DFT results

MgHg3Se2Te2 [Cmm2] by N12-SX => calculated widest gap near the Fermi level 0.697 eV, calculated gap between filled and empty levels 0.697 eV
SrYSe2F(100) slab [P4/nmm, no. 129], 8.1 Å film by HSE06 => electron affinity 3.6 eV
Ni2Si(10-10) slab [P-62m, no. 189], 22.1 Å film by HSE06 (remark: doubtful: it includes the strain energy of another functional's geometry) => surface energy 2.3 J/m2
Pd5Ni [P4/mmm, no. 123] by EAM (force field) => bulk modulus 181 GPa